r²SCAN gives Ba12Ag2Au5 (No. 12) an electric field gradient (EFG) Vzz at silver nuclei of -9.16 ×10²¹ V/m² and an asymmetry parameter of the electric field gradient at Ag of 0.18. r²SCAN predicts that W2Fe3Ir4 (No. 12) has a DOS at EF with SOC of 0.65 per eV per atom and an atomization energy per atom with SOC of 6.22 eV/atom.